DFT results

- La3Pd4Ag2 (C2/m): r²SCAN La 5d partial density of states at the Fermi level per eV per La atom 0.85, La 4f partial density of states at the Fermi level per eV per La atom 0.065, Pd 4d partial density of states at the Fermi level per eV per Pd atom 0.12, Ag 4d partial density of states at the Fermi level per eV per Ag atom 0.053
- RuIr4Ga5 (P4/mmm): r²SCAN Ru 4d partial density of states at the Fermi level per eV per Ru atom 0.36, Ir 5d partial density of states at the Fermi level per eV per Ir atom 0.21, Ga 4s partial density of states at the Fermi level per eV per Ga atom 0.040, Ga 4p partial density of states at the Fermi level per eV per Ga atom 0.062